First-principles data

DFT (LDA) gives a neutral vacant nitrogen site (Va_N) (site 2 of 2) in hexagonal BN [P6̄m2] (36-atom simulation cell) a net spin magnetization integrated over the cell of 0.901 Bohr magnetons and a maximum local spin moment of 0.182 Bohr magnetons. DFT-PBE gives a neutral As vacancy (site 2 of 5) in InGa4As5 [Cm] (30-atom cell) (remark: doubtful: the moment doesn't fit the electron count, so bands are partly filled on this k-mesh) a net spin magnetization integrated over the cell of 0.778 Bohr magnetons and a maximum local spin moment of 0.052 Bohr magnetons. DFT (LDA) predicts that a substitutional arsenic impurity at the sulfur site (As_S) (site 1 of 3) in trigonal HfS₃SeZr [P3m1] (1-in-12 replacement) (remark: doubtful) has a net spin magnetization integrated over the cell of 0.007 Bohr magnetons and a maximum local spin moment of 0.002 Bohr magnetons. DFT-PBE predicts that a neutral vacant hafnium site (Va_Hf) (site 2 of 2) in tetragonal GeHf₂O₈Si [I4̄] (24-atom simulation cell) has a net spin magnetization integrated over the cell of 3.999 Bohr magnetons and a maximum local spin moment of 0.608 Bohr magnetons. DFT-PBEsol predicts that a neutral gallium antisite on the phosphorus site (Ga_P) in rhombohedral AlAsGa₃P₃ [R3m] (32-atom simulation cell) (remark: doubtful: the moment doesn't fit the electron count, so bands are partly filled on this k-mesh) has a net spin magnetization integrated over the cell of 0.869 Bohr magnetons and a maximum local spin moment of 0.145 Bohr magnetons. DFT-r2SCAN gives a neutral vacant fluorine site (Va_F) in rutile F₂Fe (24-atom simulation cell) a net spin magnetization integrated over the cell of 1 Bohr magnetons and a maximum local spin moment of 3.740 Bohr magnetons. DFT-r2SCAN gives Al substituting for Sn in ilmenite-type MgSnO3 [R-3] (12.5% Al) a net spin magnetization integrated over the cell of 1 Bohr magnetons and a maximum local spin moment of 0.148 Bohr magnetons. r2SCAN+rVV10 gives a neutral vacant aluminum site (Va_Al) (site 2 of 2) in monoclinic Al₂B₃N₅ [Cm] (30-atom simulation cell) (remark: doubtful: the moment doesn't fit the electron count, so bands are partly filled on this k-mesh) a net spin magnetization integrated over the cell of 1.13 Bohr magnetons and a maximum local spin moment of 0.409 Bohr magnetons. DFT-PBE predicts that a substitutional bromine impurity at the selenium site (Br_Se) (next to 2 Hf and 1 Pt) in monoclinic HfPtS₂Se₂ [Pm] (1-in-8 replacement) (remark: doubtful) has a net spin magnetization integrated over the cell of 0.333 Bohr magnetons and a maximum local spin moment of 0.121 Bohr magnetons. DFT-PBE predicts that a neutral vacant potassium site (Va_K) in trigonal As₂K₂S₆Sn [P3̄] (33-atom simulation cell) has a net spin magnetization integrated over the cell of 0.989 Bohr magnetons and a maximum local spin moment of 0.043 Bohr magnetons. DFT-PBEsol predicts that a neutral vacant oxygen site (Va_O) in rhombohedral CdNiO₂ [R3̄m] (32-atom simulation cell) (remark: doubtful: the moment doesn't fit the electron count, so bands are partly filled on this k-mesh) has a net spin magnetization integrated over the cell of 0.844 Bohr magnetons and a maximum local spin moment of 1.464 Bohr magnetons. mBJ predicts that a substitutional yttrium impurity at the hafnium site (Y_Hf) in orthorhombic ordered Hf₀.₅Zr₀.₅O₂ [Pban] (1-in-4 replacement) has a net spin magnetization integrated over the cell of 1 Bohr magnetons and a maximum local spin moment of 0.110 Bohr magnetons. DFT-PBEsol predicts that a neutral vacant magnesium site (Va_Mg) (site 2 of 2) in monoclinic GeMg₂N₄Si [P2₁] (32-atom simulation cell) has a net spin magnetization integrated over the cell of 2 Bohr magnetons and a maximum local spin moment of 0.259 Bohr magnetons. DFT-HSE06 predicts that a substitutional indium impurity at the germanium site (In_Ge) (site 2 of 3) in monoclinic ordered Si₁.₅Ge₁.₅N₄ [Pm] (1-in-6 replacement) (remark: doubtful) has a net spin magnetization integrated over the cell of 0.997 Bohr magnetons and a maximum local spin moment of 0.296 Bohr magnetons. DFT-PBEsol gives a substitutional iron impurity at the gallium site (Fe_Ga) (site 3 of 5) in trigonal AlAs₆Ga₅ [P3m1] (1-in-15 replacement) (remark: doubtful: the moment doesn't fit the electron count, so bands are partly filled on this k-mesh) a net spin magnetization integrated over the cell of 3.96 Bohr magnetons and a maximum local spin moment of 2.907 Bohr magnetons. DFT-PBE gives neutral lithium at an interstitial site (Liᵢ) in rhombohedral Cr₃FeO₆ [R3] (40-atom simulation cell) a net spin magnetization integrated over the cell of 7 Bohr magnetons and a maximum local spin moment of 3.725 Bohr magnetons. DFT (LDA) predicts that a neutral vacant tin site (Va_Sn) (site 1 of 3) in monoclinic Ge₂N₈SiSn₃ [Pm] (28-atom simulation cell) has a net spin magnetization integrated over the cell of 4 Bohr magnetons and a maximum local spin moment of 0.911 Bohr magnetons. DFT-PBEsol predicts that a neutral vacant arsenic site (Va_As) (site 4 of 4) in monoclinic As₄Ga₃In₂P [Cm] (30-atom simulation cell) (remark: doubtful) has a net spin magnetization integrated over the cell of 0.303 Bohr magnetons and a maximum local spin moment of 0.027 Bohr magnetons. DFT-r2SCAN gives a substitutional vanadium impurity at the zirconium site (site 2 of 2) in orthorhombic ordered Hf₀.₂₅Zr₀.₇₅O₂ [Pmm2] (1-in-6 replacement) a net spin magnetization integrated over the cell of 1 Bohr magnetons and a maximum local spin moment of 0.758 Bohr magnetons. rSCAN gives a substitutional bismuth impurity at the tin site (Bi_Sn) in orthorhombic GeO₈SiSn₂ [Cmmm] (1-in-4 replacement) (remark: doubtful) a net spin magnetization integrated over the cell of 0.262 Bohr magnetons and a maximum local spin moment of 0.049 Bohr magnetons. PBE+D3 predicts that a neutral aluminum antisite on the sulfur site (Al_S) in hexagonal ordered AlSe₀.₅S₀.₅ [P6̄m2] (72-atom simulation cell) has a net spin magnetization integrated over the cell of 1 Bohr magnetons and a maximum local spin moment of 0.050 Bohr magnetons. DFT-PBE gives a neutral vacant sulfur site (Va_S) in trigonal MoSTe₃W [P3m1] (24-atom simulation cell) (remark: doubtful) a net spin magnetization integrated over the cell of 0.222 Bohr magnetons and a maximum local spin moment of 0.076 Bohr magnetons. PBE+D3(BJ) predicts that a substitutional zinc impurity at the gold site (Zn_Au) in tetragonal AuBr [P4₂/ncm] (biaxial ε∥ = -1.6% on (001), doping level 1/16) (remark: doubtful: the moment doesn't fit the electron count, so bands are partly filled on this k-mesh) has a net spin magnetization integrated over the cell of 0.548 Bohr magnetons and a maximum local spin moment of 0.098 Bohr magnetons. DFT-PBE predicts that a neutral tantalum self-interstitial (Taᵢ) in monoclinic Ba₂LaO₆Ta [C2/m] (30-atom simulation cell) (remark: doubtful) has a net spin magnetization integrated over the cell of 3 Bohr magnetons and a maximum local spin moment of 0.792 Bohr magnetons. DFT-PBE gives a neutral vacant silicon site (Va_Si) in cubic Ni₂O₄Si [Fd3̄m] (28-atom simulation cell) a net spin magnetization integrated over the cell of 12 Bohr magnetons and a maximum local spin moment of 1.474 Bohr magnetons. DFT-HSE06 predicts that a neutral vacant phosphorus site (Va_P) in trigonal Al₃As₂P [P3m1] (24-atom simulation cell) (remark: doubtful) has a net spin magnetization integrated over the cell of 0.500 Bohr magnetons and a maximum local spin moment of 0.036 Bohr magnetons. r2SCAN+D3(BJ) gives a substitutional chlorine impurity at the selenium site (Cl_Se) (site 3 of 4) in trigonal Se₄SnTi [P3m1] (1-in-16 replacement) (remark: doubtful) a net spin magnetization integrated over the cell of 0.002 Bohr magnetons and a maximum local spin moment of 0.002 Bohr magnetons. vdW-DF2 predicts that a neutral vacant magnesium site (Va_Mg) (site 2 of 2) in rhombohedral GeMg₂O₆Si [R3] (40-atom simulation cell) has a net spin magnetization integrated over the cell of 2 Bohr magnetons and a maximum local spin moment of 0.310 Bohr magnetons. SCAN gives a neutral vacant scandium site (Va_Sc) in trigonal Al₃O₆Sc [P3̄m1] (40-atom simulation cell) a net spin magnetization integrated over the cell of 3 Bohr magnetons and a maximum local spin moment of 0.370 Bohr magnetons. MS2 predicts that a neutral Zn vacancy in MgZnO2 [P3m1] (36-atom cell) has a net spin magnetization integrated over the cell of 2 Bohr magnetons and a maximum local spin moment of 0.275 Bohr magnetons. DFT-r2SCAN gives Hg substituting for Al in MgInAlO4 [R3m] (1 in 4) (remark: doubtful) a net spin magnetization integrated over the cell of 0.969 Bohr magnetons. DFT-r2SCAN predicts that a neutral vacant chlorine site (Va_Cl) (site 1 of 2) in a sheet of BrCl₃N₄Zr₄ (36-atom simulation cell) has a net spin magnetization integrated over the cell of 1 Bohr magnetons and a maximum local spin moment of 0.075 Bohr magnetons.